Simulation summary

When LiNiO2 (C2/c) is calculated with CHGNet 0.3.0 (machine-learned potential), the lowest optical phonon at the zone centre (negative if imaginary) is -109.2 cm⁻¹.